Computed values

1. phenakite-type Be2GeO4: r2SCAN+rVV10 total (electronic + ionic) dielectric constant 6.5